First-principles data

Crystal & Symmetry & Case & Functional & Remark & Result \\
\hline
AlCrTiC & P-3m1, trigonal & - & PBE & - & electronic density of states near the Fermi level (within about 0.2 eV) 0.481 states/eV per atom \\
Pd2CaGe2(100) surface & I4/mmm, tetragonal & 6.5 Å thick film & PBE & - & electronic density of states near the Fermi level (within about 0.2 eV) 0.593 states/eV per atom \\
Co2NiSi6 & P-3m1 & - & LDA & - & electronic density of states near the Fermi level (within about 0.2 eV) 0.224 states/eV per atom \\
Rh3Si2(0001) surface & P-3m1, trigonal & 10.1 Å thick film & WC & - & electronic density of states near the Fermi level (within about 0.2 eV) 0.541 states/eV per atom \\
FeB-type TiSi(100) surface & Pnma, orthorhombic & 9.8 Å thick film & PBE & - & electronic density of states near the Fermi level (within about 0.2 eV) 0.583 states/eV per atom \\
rhombohedral Sb & R-3m & (11-20) surface, 4.4 Å film & PBE & - & electronic density of states near the Fermi level (within about 0.2 eV) 0.305 states/eV per atom \\
NbTaTiC3(11-20) surface & P3m1, trigonal & 4.6 Å thick film & r²SCAN & - & electronic density of states near the Fermi level (within about 0.2 eV) 0.497 states/eV per atom \\
rock salt NiH(001) surface & - & 5.6 Å thick film & PBE & doubtful & electronic density of states near the Fermi level (within about 0.2 eV) 0.622 states/eV per atom \\
Ta3B4(010) surface & Immm, orthorhombic & 6.5 Å thick film & PBE & - & electronic density of states near the Fermi level (within about 0.2 eV) 0.510 states/eV per atom \\
Hf2ZrC3 & Immm & (001) surface, 4.9 Å film & PBE & - & electronic density of states near the Fermi level (within about 0.2 eV) 0.518 states/eV per atom \\
In2SbBi(010) surface & P21/m, monoclinic & 7.2 Å thick film & PBEsol & doubtful: the cells may differ in a second way, such as a distortion that only some of them made, so their differences needn't come from the stated change & electronic density of states near the Fermi level (within about 0.2 eV) 0.512 states/eV per atom \\
In5Ag2 & - & slab cut parallel to the (001) plane, roughly 7 Å in thickness, a {210} face of the cubic parent, outermost indium substituted with gold & RPBE & doubtful & electronic density of states near the Fermi level (within about 0.2 eV) 0.354 states/eV per atom \\
NiSi2 & Fm-3m & - & PBEsol & - & electronic density of states near the Fermi level (within about 0.2 eV) 0.304 states/eV per atom; ⟨vF⟩ 6.810 10⁵ m/s \\
ordered Ga0.5Al0.5(100) surface & C2/m, monoclinic & 9.5 Å thick film & PBEsol & doubtful & electronic density of states near the Fermi level (within about 0.2 eV) 0.449 states/eV per atom \\
NiCoFe2(110) surface & P4/mmm, tetragonal & 8.1 Å thick film & PBEsol & doubtful: the cells may differ in a second way, such as a distortion that only some of them made, so their differences needn't come from the stated change & electronic density of states near the Fermi level (within about 0.2 eV) 0.830 states/eV per atom; near-EF spin polarization -62.11 %; largest single-site spin moment (m_max) 2.883 μ_B \\
NiYSi3(100) surface & Cmmm, orthorhombic & 3.9 Å thick film & PBEsol & - & electronic density of states near the Fermi level (within about 0.2 eV) 0.591 states/eV per atom \\
BaSi(100) surface & Cmcm, orthorhombic & 12.3 Å thick film & BLYP & - & electronic density of states near the Fermi level (within about 0.2 eV) 0.619 states/eV per atom \\
BiMn(10-10) surface & P63/mmc, hexagonal & 7.3 Å thick film & PBEsol & - & electronic density of states near the Fermi level (within about 0.2 eV) 0.539 states/eV per atom; largest single-site spin moment (m_max) 3.414 μ_B \\
β-MnB(001) surface & - & 6.2 Å thick film & PBE & - & electronic density of states near the Fermi level (within about 0.2 eV) 0.730 states/eV per atom; near-EF spin polarization 22.38 %; largest single-site spin moment (m_max) 2.519 μ_B \\
Fe(111) surface & Fm-3m, cubic & 3.9 Å thick film & PBE & doubtful & electronic density of states near the Fermi level (within about 0.2 eV) 1.947 states/eV per atom \\
MoWTaP3(010) surface & Amm2, orthorhombic & 6.5 Å thick film & PBEsol & - & electronic density of states near the Fermi level (within about 0.2 eV) 0.739 states/eV per atom \\
ZnNi & - & slab cut parallel to the (110) plane, around 8 Å in thickness & PBE & - & electronic density of states near the Fermi level (within about 0.2 eV) 0.485 states/eV per atom \\
Ni3Te2(010) surface & P21/m, monoclinic & 5.7 Å thick film & LDA & - & electronic density of states near the Fermi level (within about 0.2 eV) 0.967 states/eV per atom \\
La & - & slab cut parallel to the (0001) plane, around 9 Å in thickness & LDA & - & electronic density of states near the Fermi level (within about 0.2 eV) 1.953 states/eV per atom \\
Ta2HfC3(001) surface & Immm, orthorhombic & 14.4 Å thick film & PBE & - & electronic density of states near the Fermi level (within about 0.2 eV) 0.295 states/eV per atom \\
SnPbSe2Te & R3m, rhombohedral & two-dimensional crystal, thickness of 2 layers & PBE & - & electronic density of states near the Fermi level (within about 0.2 eV) 0.396 states/eV per atom \\
NiRuSi2 & - & slab cut parallel to the (110) plane, around 8 Å in thickness & LDA & - & electronic density of states near the Fermi level (within about 0.2 eV) 0.574 states/eV per atom \\
ReTaS2Te2(110) surface & Imm2, orthorhombic & 5.1 Å thick film & PBEsol & - & electronic density of states near the Fermi level (within about 0.2 eV) 0.779 states/eV per atom \\
WTaN2(010) surface & Cm, monoclinic & 7.6 Å thick film & r²SCAN & - & electronic density of states near the Fermi level (within about 0.2 eV) 0.287 states/eV per atom \\
AuCuSnBi & P3m1 & (11-20) surface, 4.4 Å film & PBE & doubtful & electronic density of states near the Fermi level (within about 0.2 eV) 0.463 states/eV per atom \\
TiS & P63/mmc & - & r²SCAN & - & electronic density of states near the Fermi level (within about 0.2 eV) 0.628 states/eV per atom; ⟨vF⟩ 2.705 10⁵ m/s \\
face-centered cubic Pd & - & - & PBE & - & electronic density of states near the Fermi level (within about 0.2 eV) 2.155 states/eV per atom; ⟨vF⟩ 2.924 10⁵ m/s \\